Computed values

compound & symmetry & functional & theoretical E$_{g}$ [eV] \\
\hline
C$_{12}$H$_{8}$N$_{2}$O$_{7}$S & Cc, monoclinic & HSE06 hybrid DFT & 3.75 \\
Fr$_{2}$LiCmBr$_{6}$ & Fm$\bar{3}$m, cubic & r²SCAN+rVV10 & 3.55 \\
La2InSn & Amm2 & r2SCAN meta-GGA & 0.00 \\
TlFr$_{5}$F$_{6}$ & C2/m, monoclinic & HSE06 hybrid DFT & 5.95 \\
BaGa2Se4 & I422 & HSE06 hybrid DFT & 2.84 \\
Co$_{4}$NiS$_{8}$ & F$\bar{4}$3m, cubic & HSE06 hybrid DFT & 0.00 \\
ZnYTlS$_{3}$ & Cmcm, orthorhombic & HSE06 hybrid DFT & 3.16 \\
V$_{6}$O$_{11}$F & C2, monoclinic & r²SCAN+U & 0.00 \\
Cd$_{2}$Ag$_{3}$GeO$_{6}$ & C2/m, monoclinic & r2SCAN meta-GGA & 0.00 \\
InAc$_{3}$O$_{6}$ & Cmc2$_{1}$, orthorhombic & r2SCAN meta-GGA & 2.94 \\
Ce$_{2}$TlRb$_{3}$Se$_{6}$ & C2/m, monoclinic & HSE06 hybrid DFT & 1.20 \\
Ti5Si2P2 & Cmce & r2SCAN meta-GGA & 0.00 \\
In$_{2}$Fe$_{2}$O$_{7}$ & Fd$\bar{3}$m, cubic & HSE06 hybrid DFT & 0.00 \\
RbBaAlF6 & P-31c & HSE06 hybrid DFT & 8.30 \\
Pd$_{3}$BaF$_{9}$ & C222$_{1}$, orthorhombic & HSE06 hybrid DFT & 1.13 \\
Nb$_{4}$InS$_{8}$ & P6$_{3}$/mmc, hexagonal & HSE06 hybrid DFT & 0.00 \\
Tl3Cr2PuS6 & C2/m & HSE06 hybrid DFT & 0.33 \\
Pu$_{3}$ScLi$_{4}$Se$_{8}$ & R$\bar{3}$m, rhombohedral & HSE06 hybrid DFT & 1.85 \\
YAgS$_{2}$O$_{8}$ & P2$_{1}$/m, monoclinic & r2SCAN meta-GGA & 3.63 \\
Ba2VSe3F2 & Pnma & HSE06 hybrid DFT & 2.00 \\
In$_{2}$PdSc & I4/mmm, tetragonal & r2SCAN meta-GGA & 0.00 \\
U2Co3Al9 & Cmcm & r2SCAN meta-GGA & 0.00 \\
C$_{10}$H$_{10}$Cl$_{2}$N$_{2}$O$_{8}$ & P2$_{1}$/c, monoclinic & HSE06 hybrid DFT & 3.88 \\
Y$_{5}$PTe$_{4}$ & I4/mmm, tetragonal & r²SCAN+rVV10 & 0.00 \\
K2CeBr4F2 & C2/m & HSE06 hybrid DFT & 2.23 \\
Sn$_{2}$MgY$_{2}$ & P4/mbm, tetragonal & HSE06 hybrid DFT & 0.00 \\
YSr$_{2}$AsO$_{6}$ & R$\bar{3}$, rhombohedral & HSE06 hybrid DFT & 5.75 \\
Sr$_{6}$Br$_{5}$Cl$_{7}$ & Amm2, orthorhombic & HSE06 hybrid DFT & 6.13 \\
Y2CuAl2 & C2/m & r2SCAN meta-GGA & 0.00 \\
AlTi$_{4}$C$_{2}$P & P$\bar{6}$m2, hexagonal & r2SCAN meta-GGA & 0.00 \\
RuPbAg$_{2}$Cl$_{8}$ & P$\bar{1}$, triclinic & HSE06 hybrid DFT & 0.90 \\
RbSb$_{3}$Se$_{5}$ & P2$_{1}$/c, monoclinic & HSE06 hybrid DFT & 1.75 \\